Relaxed structures from a DFT study of interstitial Ru at the perfect 60° dislocation in Si (Fd-3m)

They can include metastable forms and reference structures, such as a clean host or a free molecule. Learned potentials proposed many of the starting structures, and made any amorphous part.

The defect in the dipole's cell (RuSi576), relaxed in r2SCAN:
577
Lattice="18.2425 -18.9558 -1.0481 21.6862 18.9558 0.6063 0 0 15.3992" pbc="T T T"
Si 23.784 -0.412 -0.182
Si 25.895 0.468 -0.198
Si 17.614 -2.762 -0.064
Ru 28.106 -1.038 -0.146
Si 19.832 -16.199 0.011
Si 22.116 -15.397 0.023
Si 20.04 -6.721 0.048
Si 22.249 -5.921 0.044
Si 15.467 -3.6 0.006
Si 22.084 -3.556 -0.038
Si 24.289 -2.74 -0.029
Si 15.495 -15.43 0.071
Si 15.642 -13.08 0.137
Si 22.28 -13.026 0.071
Si 24.554 -12.254 0.11
Si 17.846 -12.25 0.09
Si 17.888 -9.89 0.106
Si 24.601 -9.855 0.104
Si 20.098 -9.084 0.08
Si 13.493 -6.842 0.145
Si 26.852 -6.594 0.106
Si 15.634 -5.954 0.086
Si 11.296 -3.185 0.141
Si 13.534 -9.161 0.176
Si 26.858 -9.034 0.16
Si 29.098 -5.63 0.153
Si 29.27 -3.134 0.202
Si 11.334 -9.898 0.343
Si 10.891 -0.936 0.33
Si 31.667 -2.647 0.421
Si 9.127 -6.151 0.48
Si 38.813 -0.423 0.516
Si 32.306 -0.332 0.499
Si 34.556 0.403 0.542
Si 6.913 -6.797 0.601
Si 9.143 -3.864 0.586
Si 34.965 2.739 0.736
Si 4.996 -2.749 0.755
Si 30.783 3.808 0.909
Si 33.018 6.75 0.884
Si 5.441 -0.412 0.969
Si 7.714 0.312 1.037
Si 1.161 0.412 0.975
Si 30.801 6.098 1.009
Si 8.402 2.624 1.133
Si 28.598 9.851 1.136
Si 29.148 0.756 1.303
Si 28.65 3.021 1.295
Si 10.84 3.3 1.34
Si 10.84 5.756 1.293
Si 26.449 6.772 1.312
Si 13.085 9.08 1.311
Si 26.406 9.099 1.293
Si 24.308 13.06 1.347
Si 17.672 5.915 1.431
Si 24.289 5.933 1.386
Si 13.091 6.65 1.357
Si 19.884 6.711 1.428
Si 19.836 9.074 1.4
Si 15.345 9.869 1.374
Si 22.048 9.878 1.374
Si 22.1 12.237 1.395
Si 15.399 12.263 1.375
Si 17.674 13.023 1.415
Si 24.466 15.413 1.418
Si 15.614 2.73 1.493
Si 22.298 2.746 1.533
Si 17.821 3.55 1.512
Si 24.447 3.585 1.457
Si 17.855 15.391 1.47
Si 20.136 16.19 1.478
Si 13.966 -0.457 1.674
Si 20.512 -0.413 1.727
Si 16.103 0.391 1.661
Si 22.684 0.403 1.73
Si 27.094 -0.228 1.836
Si 18.77 -15.396 1.949
Si 18.741 -3.569 1.878
Si 25.536 -3.479 1.928
Si 14.369 -2.808 1.926
Si 20.921 -2.759 1.865
Si 16.536 -16.233 1.975
Si 18.936 -13.036 2.004
Si 21.173 -12.232 1.997
Si 21.222 -9.864 2.004
Si 16.793 -9.099 2.037
Si 23.459 -9.069 2.019
Si 16.732 -6.746 2.012
Si 23.418 -6.688 1.978
Si 18.914 -5.928 1.966
Si 25.652 -5.863 2.012
Si 12.36 -3.913 2.046
Si 27.769 -2.578 2.006
Si 14.581 -12.263 2.071
Si 14.611 -9.927 2.097
Si 27.977 -9.894 2.102
Si 30.23 -6.558 2.107
Si 12.431 -6.196 2.122
Si 10.234 -9.173 2.305
Si 32.539 -5.874 2.254
Si 32.736 -3.499 2.333
Si 31.265 0.685 2.348
Si 10.227 -6.871 2.365
Si 35.053 -2.758 2.378
Si 5.867 -5.972 2.549
Si 8.125 -2.956 2.546
Si 35.549 -0.427 2.46
Si 37.806 0.385 2.467
Si 5.94 -3.644 2.647
Si 33.971 3.615 2.68
Si 10.844 -0.902 2.774
Si 31.769 2.935 2.779
Si 34.063 5.942 2.781
Si 2.202 -0.4 2.901
Si 4.487 0.406 2.938
Si 8.568 -0.672 2.957
Si 4.959 2.746 2.996
Si 29.714 6.815 2.977
Si 29.695 9.119 3.036
Si 7.303 3.473 3.059
Si 7.424 5.868 3.091
Si 27.557 6.003 3.22
Si 9.71 6.619 3.193
Si 11.961 9.945 3.206
Si 25.317 9.913 3.213
Si 12.144 2.63 3.32
Si 27.659 3.669 3.323
Si 14.281 5.887 3.302
Si 16.517 6.697 3.342
Si 23.187 6.728 3.311
Si 16.482 9.076 3.308
Si 23.137 9.081 3.29
Si 18.722 9.861 3.325
Si 18.78 12.229 3.338
Si 25.351 12.243 3.253
Si 21.02 13.031 3.331
Si 25.541 2.817 3.409
Si 14.388 3.502 3.381
Si 21.166 3.559 3.439
Si 21.002 5.917 3.358
Si 21.203 15.39 3.393
Si 23.446 16.216 3.373
Si 12.681 0.309 3.502
Si 18.982 2.751 3.458
Si 17.205 -0.422 3.63
Si 19.365 0.403 3.623
Si 23.873 -0.395 3.686
Si 26.019 0.509 3.743
Si 22.095 -3.551 3.808
Si 17.623 -2.766 3.794
Si 24.31 -2.736 3.825
Si 19.833 -16.196 3.864
Si 15.48 -15.43 3.909
Si 22.113 -15.391 3.873
Si 22.277 -13.023 3.92
Si 17.845 -12.251 3.937
Si 20.101 -9.083 3.928
Si 20.046 -6.718 3.894
Si 15.635 -5.958 3.942
Si 22.258 -5.918 3.891
Si 15.479 -3.603 3.851
Si 11.218 -3.003 3.854
Si 15.636 -13.077 3.976
Si 24.549 -12.256 3.957
Si 17.889 -9.89 3.955
Si 24.596 -9.861 3.952
Si 26.851 -9.055 4.009
Si 13.509 -6.877 4.049
Si 26.844 -6.626 3.959
Si 29.097 -5.727 4.016
Si 29.119 -3.269 3.967
Si 13.542 -9.187 4.055
Si 11.337 -9.91 4.198
Si 31.557 -2.639 4.208
Si 9.135 -6.103 4.318
Si 32.142 -0.319 4.266
Si 6.923 -6.765 4.444
Si 9.134 -3.803 4.41
Si 38.831 -0.431 4.38
Si 34.459 0.407 4.354
Si 5.022 -2.752 4.621
Si 34.94 2.737 4.571
Si 33.016 6.738 4.74
Si 1.153 0.417 4.825
Si 30.806 3.779 4.778
Si 5.543 -0.425 4.86
Si 30.802 6.077 4.865
Si 7.885 0.29 4.975
Si 8.435 2.63 4.993
Si 28.6 9.882 4.983
Si 10.846 5.762 5.145
Si 26.431 6.831 5.112
Si 26.399 9.146 5.116
Si 10.855 3.308 5.197
Si 24.29 5.95 5.234
Si 13.094 6.656 5.204
Si 13.085 9.087 5.155
Si 15.348 9.864 5.228
Si 22.048 9.882 5.221
Si 22.101 12.24 5.246
Si 15.403 12.252 5.232
Si 24.316 13.052 5.206
Si 15.601 2.731 5.338
Si 28.718 2.965 5.3
Si 24.434 3.599 5.322
Si 17.667 5.913 5.281
Si 19.881 6.709 5.279
Si 19.836 9.074 5.251
Si 17.678 13.015 5.27
Si 17.877 15.378 5.339
Si 24.482 15.409 5.282
Si 20.148 16.184 5.338
Si 22.289 2.756 5.379
Si 17.816 3.546 5.36
Si 13.831 -0.501 5.497
Si 15.994 0.381 5.496
Si 20.525 -0.413 5.559
Si 22.684 0.413 5.556
Si 18.749 -3.571 5.73
Si 20.931 -2.759 5.713
Si 27.242 -0.318 5.685
Si 16.517 -16.233 5.819
Si 18.759 -15.402 5.799
Si 21.168 -12.238 5.849
Si 23.414 -6.698 5.83
Si 18.924 -5.929 5.815
Si 12.285 -3.743 5.808
Si 25.537 -3.5 5.78
Si 14.367 -2.81 5.761
Si 27.789 -2.631 5.842
Si 18.929 -13.041 5.855
Si 14.596 -12.278 5.926
Si 21.217 -9.869 5.855
Si 16.799 -9.097 5.887
Si 23.455 -9.078 5.87
Si 16.742 -6.742 5.862
Si 12.383 -6.068 5.938
Si 25.65 -5.881 5.866
Si 14.628 -9.953 5.956
Si 27.974 -9.902 5.954
Si 30.23 -6.593 5.975
Si 10.239 -9.15 6.146
Si 32.525 -5.87 6.097
Si 32.659 -3.484 6.149
Si 10.219 -6.848 6.205
Si 35.007 -2.758 6.204
Si 31.387 0.649 6.247
Si 35.496 -0.424 6.275
Si 37.776 0.384 6.301
Si 5.885 -5.966 6.407
Si 8.188 -2.955 6.42
Si 29.102 0.874 6.392
Si 5.986 -3.635 6.513
Si 34.005 3.621 6.54
Si 31.818 2.934 6.642
Si 34.075 5.946 6.634
Si 2.184 -0.399 6.735
Si 4.45 0.416 6.75
Si 4.958 2.749 6.838
Si 29.708 6.842 6.815
Si 8.77 -0.729 6.915
Si 7.303 3.485 6.9
Si 7.421 5.874 6.936
Si 29.7 9.142 6.876
Si 27.503 6.163 7.047
Si 9.708 6.618 7.042
Si 27.574 3.881 7.107
Si 23.139 9.093 7.139
Si 11.962 9.925 7.064
Si 25.332 9.894 7.078
Si 25.368 12.234 7.112
Si 12.146 2.599 7.178
Si 25.553 2.8 7.24
Si 14.384 3.493 7.233
Si 14.276 5.882 7.153
Si 21.007 5.919 7.208
Si 16.513 6.691 7.195
Si 23.188 6.746 7.156
Si 16.48 9.07 7.162
Si 18.72 9.857 7.177
Si 18.777 12.224 7.193
Si 21.017 13.025 7.183
Si 23.436 16.217 7.22
Si 18.981 2.752 7.306
Si 21.165 3.558 7.291
Si 21.202 15.384 7.251
Si 17.2 -0.417 7.444
Si 12.744 0.283 7.426
Si 23.81 -0.399 7.511
Si 19.373 0.404 7.45
Si 25.949 0.45 7.501
Si 17.608 -2.76 7.631
Si 19.831 -16.202 7.712
Si 22.115 -15.401 7.723
Si 20.043 -6.721 7.747
Si 22.255 -5.922 7.742
Si 15.463 -3.599 7.703
Si 22.096 -3.556 7.657
Si 24.307 -2.734 7.672
Si 15.486 -15.434 7.77
Si 15.637 -13.084 7.837
Si 22.277 -13.031 7.771
Si 17.843 -12.251 7.79
Si 24.55 -12.264 7.81
Si 17.888 -9.892 7.806
Si 24.594 -9.868 7.805
Si 20.099 -9.084 7.78
Si 13.495 -6.838 7.844
Si 26.84 -6.638 7.815
Si 15.634 -5.952 7.785
Si 29.089 -3.296 7.836
Si 11.296 -3.183 7.841
Si 13.538 -9.156 7.874
Si 26.849 -9.064 7.862
Si 29.094 -5.747 7.88
Si 11.339 -9.887 8.042
Si 10.89 -0.935 8.031
Si 31.54 -2.636 8.065
Si 9.127 -6.148 8.182
Si 38.813 -0.427 8.224
Si 32.237 -0.331 8.168
Si 34.514 0.394 8.23
Si 6.914 -6.793 8.304
Si 9.143 -3.861 8.287
Si 34.953 2.729 8.433
Si 5 -2.751 8.457
Si 30.797 3.836 8.599
Si 33.024 6.763 8.581
Si 5.444 -0.414 8.67
Si 7.715 0.311 8.738
Si 1.161 0.409 8.68
Si 30.81 6.121 8.701
Si 29.051 0.907 8.841
Si 8.402 2.623 8.832
Si 28.598 9.856 8.841
Si 28.638 3.153 9.012
Si 10.839 3.298 9.04
Si 10.839 5.754 8.993
Si 26.439 6.801 9.028
Si 13.084 9.074 9.011
Si 26.401 9.121 9.004
Si 24.311 13.055 9.048
Si 24.431 3.616 9.134
Si 17.671 5.915 9.131
Si 24.281 5.959 9.077
Si 13.091 6.646 9.056
Si 19.883 6.71 9.128
Si 19.837 9.073 9.101
Si 15.343 9.867 9.077
Si 22.048 9.879 9.074
Si 22.101 12.236 9.096
Si 15.392 12.261 9.081
Si 17.669 13.021 9.118
Si 24.472 15.408 9.121
Si 15.611 2.731 9.191
Si 22.292 2.752 9.23
Si 17.82 3.55 9.211
Si 17.841 15.388 9.178
Si 20.129 16.187 9.183
Si 13.964 -0.456 9.374
Si 20.516 -0.41 9.418
Si 27.179 -0.29 9.436
Si 16.099 0.392 9.361
Si 22.692 0.41 9.421
Si 20.909 -2.759 9.549
Si 18.764 -15.4 9.647
Si 18.732 -3.569 9.568
Si 25.529 -3.491 9.634
Si 14.367 -2.808 9.625
Si 16.528 -16.238 9.673
Si 18.932 -13.039 9.703
Si 21.17 -12.236 9.696
Si 21.218 -9.868 9.704
Si 16.79 -9.101 9.736
Si 23.455 -9.075 9.72
Si 16.73 -6.748 9.71
Si 23.414 -6.695 9.68
Si 18.912 -5.929 9.663
Si 25.648 -5.875 9.716
Si 12.359 -3.913 9.746
Si 27.775 -2.605 9.701
Si 14.574 -12.267 9.77
Si 14.607 -9.931 9.796
Si 27.972 -9.911 9.807
Si 30.224 -6.606 9.835
Si 12.431 -6.196 9.822
Si 10.234 -9.172 10.005
Si 32.517 -5.873 9.953
Si 32.632 -3.485 10.01
Si 31.168 0.702 9.982
Si 10.227 -6.871 10.067
Si 34.989 -2.76 10.061
Si 8.127 -2.955 10.248
Si 35.507 -0.43 10.152
Si 37.779 0.381 10.163
Si 5.868 -5.972 10.252
Si 5.943 -3.644 10.35
Si 33.958 3.607 10.374
Si 10.845 -0.903 10.476
Si 31.753 2.923 10.463
Si 34.054 5.935 10.477
Si 2.204 -0.403 10.602
Si 4.489 0.404 10.639
Si 8.569 -0.672 10.659
Si 4.959 2.743 10.696
Si 29.716 6.812 10.678
Si 29.697 9.117 10.738
Si 7.303 3.469 10.76
Si 7.421 5.862 10.792
Si 27.552 6.027 10.939
Si 9.708 6.609 10.895
Si 11.96 9.916 10.918
Si 25.315 9.917 10.927
Si 12.144 2.63 11.021
Si 27.644 3.695 11.047
Si 14.28 5.887 11.004
Si 16.517 6.696 11.043
Si 23.183 6.732 11.011
Si 16.481 9.075 11.01
Si 23.135 9.083 10.992
Si 18.722 9.86 11.025
Si 18.779 12.228 11.038
Si 25.351 12.246 10.961
Si 21.02 13.028 11.032
Si 25.515 2.857 11.073
Si 14.388 3.502 11.082
Si 21.163 3.559 11.14
Si 21.001 5.917 11.059
Si 21.204 15.387 11.093
Si 23.447 16.214 11.072
Si 12.682 0.309 11.203
Si 18.98 2.749 11.156
Si 17.206 -0.424 11.326
Si 19.368 0.402 11.317
Si 26.027 0.569 11.29
Si 23.888 -0.387 11.37
Si 15.476 -3.607 11.55
Si 22.063 -3.551 11.489
Si 17.621 -2.769 11.49
Si 24.266 -2.741 11.503
Si 19.829 -16.198 11.561
Si 15.473 -15.433 11.605
Si 22.11 -15.393 11.571
Si 22.274 -13.027 11.62
Si 17.842 -12.253 11.636
Si 20.097 -9.085 11.627
Si 20.04 -6.72 11.592
Si 15.63 -5.965 11.64
Si 22.25 -5.918 11.588
Si 11.22 -3.004 11.556
Si 15.632 -13.079 11.674
Si 24.546 -12.26 11.657
Si 17.886 -9.892 11.654
Si 24.591 -9.868 11.654
Si 26.845 -9.063 11.711
Si 13.502 -6.888 11.748
Si 26.831 -6.639 11.666
Si 29.082 -5.746 11.729
Si 29.059 -3.296 11.698
Si 13.53 -9.202 11.754
Si 11.322 -9.936 11.896
Si 31.501 -2.63 11.93
Si 32.061 -0.297 11.937
Si 9.136 -6.104 12.019
Si 34.411 0.408 12.043
Si 6.924 -6.768 12.146
Si 9.136 -3.804 12.112
Si 38.82 -0.431 12.07
Si 5.022 -2.751 12.322
Si 34.931 2.734 12.266
Si 32.992 6.704 12.439
Si 1.146 0.416 12.519
Si 30.758 3.703 12.474
Si 5.545 -0.425 12.56
Si 30.773 6.019 12.563
Si 7.886 0.29 12.676
Si 8.435 2.63 12.694
Si 28.601 9.878 12.685
Si 10.846 5.76 12.849
Si 26.432 6.826 12.835
Si 26.401 9.142 12.829
Si 10.855 3.307 12.899
Si 24.287 5.95 12.932
Si 13.095 6.651 12.91
Si 13.086 9.079 12.866
Si 15.345 9.867 12.926
Si 22.048 9.878 12.925
Si 22.102 12.237 12.947
Si 15.397 12.259 12.928
Si 24.315 13.055 12.909
Si 15.602 2.729 13.039
Si 28.679 2.786 12.972
Si 24.428 3.602 13.014
Si 17.668 5.911 12.982
Si 19.881 6.707 12.981
Si 19.836 9.072 12.951
Si 17.673 13.018 12.965
Si 17.852 15.383 13.017
Si 24.483 15.411 12.982
Si 20.133 16.184 13.025
Si 22.286 2.755 13.078
Si 17.817 3.543 13.062
Si 13.834 -0.503 13.196
Si 26.997 -0.318 13.247
Si 15.998 0.379 13.195
Si 22.693 0.413 13.248
Si 20.531 -0.412 13.251
Si 18.747 -3.57 13.429
Si 25.438 -3.523 13.445
Si 20.926 -2.758 13.41
Si 27.593 -2.576 13.419
Si 16.515 -16.232 13.515
Si 18.757 -15.403 13.496
Si 21.165 -12.241 13.548
Si 23.396 -6.71 13.53
Si 18.923 -5.928 13.515
Si 12.288 -3.748 13.508
Si 14.37 -2.814 13.462
Si 18.927 -13.043 13.553
Si 14.601 -12.271 13.625
Si 21.211 -9.875 13.555
Si 16.8 -9.094 13.587
Si 23.446 -9.085 13.57
Si 16.741 -6.741 13.561
Si 12.382 -6.074 13.638
Si 25.622 -5.892 13.564
Si 14.63 -9.949 13.656
Si 27.976 -9.896 13.658
Si 30.227 -6.576 13.684
Si 10.235 -9.162 13.844
Si 32.527 -5.861 13.794
Si 32.675 -3.474 13.843
Si 10.218 -6.857 13.904
Si 35.014 -2.751 13.894
Si 35.484 -0.416 13.96
Si 37.769 0.387 13.99
Si 31.479 0.692 13.989
Si 5.884 -5.966 14.107
Si 8.187 -2.954 14.12
Si 5.986 -3.635 14.213
Si 29.208 0.739 14.211
Si 34.025 3.639 14.239
Si 34.083 5.957 14.334
Si 2.181 -0.397 14.43
Si 4.448 0.418 14.447
Si 31.841 2.968 14.351
Si 4.958 2.751 14.537
Si 29.709 6.819 14.515
Si 8.771 -0.729 14.616
Si 7.303 3.487 14.6
Si 7.421 5.876 14.637
Si 29.699 9.123 14.574
Si 27.523 6.088 14.741
Si 9.708 6.622 14.744
Si 27.597 3.785 14.791
Si 23.141 9.084 14.842
Si 11.961 9.936 14.77
Si 25.33 9.896 14.782
Si 25.367 12.235 14.814
Si 12.147 2.598 14.879
Si 25.539 2.794 14.931
Si 14.386 3.491 14.935
Si 14.278 5.879 14.856
Si 21.008 5.916 14.91
Si 16.513 6.692 14.894
Si 23.192 6.733 14.864
Si 16.48 9.072 14.859
Si 18.719 9.859 14.875
Si 18.776 12.226 14.887
Si 21.015 13.026 14.88
Si 21.194 15.386 14.939
Si 23.43 16.221 14.914
Si 18.984 2.749 15.008
Si 21.168 3.556 14.995
Si 17.206 -0.419 15.143
Si 12.746 0.281 15.125
Si 19.38 0.401 15.149
